Computed values

Ag₂Zn (I4/mmm) / r2SCAN / number of 4d electrons per silver atom in filled states: 9.9 / centre of gravity of the occupied Ag 4d states with respect to the Fermi energy: -5.10 eV / number of 3d electrons per zinc atom in filled states: 10 / centre of gravity of the occupied Zn 3d states with respect to the Fermi energy: -7.81 eV
CsTcF₈ (P4/nmm) / r2SCAN / number of 5p electrons per cesium atom in filled states: 6.0 / cesium 5p band centre (filled states only, valence band top at zero): -3.68 eV / number of 4d electrons per technetium atom in filled states: 3.8 / technetium 4d band centre (filled states only, valence band top at zero): -5.38 eV / number of 2p electrons per fluorine atom in filled states: 5.4 / fluorine 2p band centre (filled states only, valence band top at zero): -2.07 eV
CaZn2Al5 (Immm) / r2SCAN / number of 3d electrons per zinc atom in filled states: 9.9 / centre of gravity of the occupied Zn 3d states with respect to the Fermi energy: -8.41 eV / number of 3p electrons per aluminum atom in filled states: 2.5 / centre of gravity of the occupied Al 3p states with respect to the Fermi energy: -4.09 eV
Rb₄BiPu₃O₁₂ (P-1) / r2SCAN+U / number of 6d electrons per plutonium atom in filled states: 1.6 / plutonium 6d band centre (filled states only, valence band top at zero): -3.46 eV / number of 5f electrons per plutonium atom in filled states: 4.8 / plutonium 5f band centre (filled states only, valence band top at zero): -1.94 eV / number of 2p electrons per oxygen atom in filled states: 4.7 / oxygen 2p band centre (filled states only, valence band top at zero): -2.51 eV
La₃Cu₄P₄F₂ (I4/mmm) / r2SCAN / number of 3p electrons per phosphorus atom in filled states: 4.0 / centre of gravity of the occupied P 3p states with respect to the Fermi energy: -3.54 eV / number of 2p electrons per fluorine atom in filled states: 5.5 / centre of gravity of the occupied F 2p states with respect to the Fermi energy: -7.27 eV
Ca₃Cr₂Ti₃O₁₂ (Ia-3d) / r2SCAN+U / number of 3d electrons per chromium atom in filled states: 4.0 / chromium 3d band centre (filled states only, valence band top at zero): -2.02 eV / number of 3d electrons per titanium atom in filled states: 2.0 / titanium 3d band centre (filled states only, valence band top at zero): -3.44 eV / number of 2p electrons per oxygen atom in filled states: 5.0 / oxygen 2p band centre (filled states only, valence band top at zero): -2.90 eV
Rb5UF9 (Cmc21) / r2SCAN+U / number of 4p electrons per rubidium atom in filled states: 6.0 / rubidium 4p band centre (filled states only, valence band top at zero): -10.31 eV / number of 6d electrons per uranium atom in filled states: 1.2 / uranium 6d band centre (filled states only, valence band top at zero): -5.25 eV / number of 5f electrons per uranium atom in filled states: 2.6 / uranium 5f band centre (filled states only, valence band top at zero): -1.08 eV
Sr₂Ca₂Bi₂Cu₃O₁₀ (I4/mmm) / r2SCAN+U / number of 2p electrons per oxygen atom in filled states: 5.2 / centre of gravity of the occupied O 2p states with respect to the Fermi energy: -3.13 eV
TaNi₅Zn₂ (I4/mmm) / r2SCAN / number of 5d electrons per tantalum atom in filled states: 4.1 / centre of gravity of the occupied Ta 5d states with respect to the Fermi energy: -3.42 eV / number of 3d electrons per nickel atom in filled states: 8.9 / centre of gravity of the occupied Ni 3d states with respect to the Fermi energy: -2.02 eV / number of 3d electrons per zinc atom in filled states: 10 / centre of gravity of the occupied Zn 3d states with respect to the Fermi energy: -7.44 eV
La₇Bi₂SbN₂ (I4/mmm) / r2SCAN+rVV10 / number of 5d electrons per lanthanum atom in filled states: 2.0 / centre of gravity of the occupied La 5d states with respect to the Fermi energy: -2.20 eV / number of 4f electrons per lanthanum atom in filled states: 0.2 / centre of gravity of the occupied La 4f states with respect to the Fermi energy: -2.01 eV / number of 6s electrons per bismuth atom in filled states: 1.6 / centre of gravity of the occupied Bi 6s states with respect to the Fermi energy: -11.01 eV
AgMnOTe (P4/nmm) / r2SCAN / number of 5s electrons per tellurium atom in filled states: 1.9 / centre of gravity of the occupied Te 5s states with respect to the Fermi energy: -11.31 eV / number of 5p electrons per tellurium atom in filled states: 4.7 / centre of gravity of the occupied Te 5p states with respect to the Fermi energy: -2.72 eV
SrMg₁₆Al₁₂ (R3m) / r2SCAN / number of 3p electrons per aluminum atom in filled states: 3.0 / centre of gravity of the occupied Al 3p states with respect to the Fermi energy: -3.07 eV